Calculated properties

Formula, Symmetry, System, Method, Remark, Result
Hg4BeS4Se, R3m, -, r²SCAN, -, lowest optical phonon at the zone centre (negative if imaginary) 15.59 cm⁻¹
Na2HPS4, P1, -, r²SCAN, -, lowest optical phonon at the zone centre (negative if imaginary) 59.11 cm⁻¹; mean electronic relative permittivity 3.437; long-wavelength refractive index (mean over directions) 1.854
Ni2CuSn, I4/mmm, under biaxial strain of -2% in the (001) plane, r²SCAN, -, lowest optical phonon at the zone centre (negative if imaginary) 143.5 cm⁻¹
B2 TiRu, Pm-3m, -3% uniaxial strain along [111], LDA, -, lowest optical phonon at the zone centre (negative if imaginary) 230.8 cm⁻¹
Pd3Sn, Pmmn, -, PET-OMAD-S (machine-learned potential), -, lowest optical phonon at the zone centre (negative if imaginary) 73.39 cm⁻¹
BaAg2Ga2, I4/mmm, -, PBEsol, -, lowest optical phonon at the zone centre (negative if imaginary) 29.12 cm⁻¹
NbPt2Al3, P4/mmm, -, PET-OMAD-S (machine-learned potential), -, lowest optical phonon at the zone centre (negative if imaginary) 57.00 cm⁻¹
SrMg4Sc, F-43m, -, PBEsol, -, lowest optical phonon at the zone centre (negative if imaginary) 112.1 cm⁻¹
BaRh2AsP, I4mm, -, PET-OMAD-S (machine-learned potential), -, lowest optical phonon at the zone centre (negative if imaginary) 80.43 cm⁻¹
D022 tantalum trialuminide, -, under biaxial strain of -0.5% in the (100) plane, EAM (force field), -, lowest optical phonon at the zone centre (negative if imaginary) 113.0 cm⁻¹
ScIrCoGa, F-43m, -, WC, -, lowest optical phonon at the zone centre (negative if imaginary) 177.2 cm⁻¹
Hf6Nb2MoIn3, Cmmm, -, r²SCAN, -, lowest optical phonon at the zone centre (negative if imaginary) 58.43 cm⁻¹
Pd2P, Fm-3m, at the lattice parameters of Cu2P, PET-OMat-S (machine-learned potential), -, lowest optical phonon at the zone centre (negative if imaginary) 216.6 cm⁻¹
Ni2SnO4, Fd-3m, -, PBEsol, not the ground state, lowest optical phonon at the zone centre (negative if imaginary) 132.8 cm⁻¹
Ba3LaO4, C2/m, -, HSE06, -, lowest optical phonon at the zone centre (negative if imaginary) 75.96 cm⁻¹
P2Se, P2_1/m, under biaxial strain of -0.75% in the (001) plane, LDA, -, lowest optical phonon at the zone centre (negative if imaginary) 78.09 cm⁻¹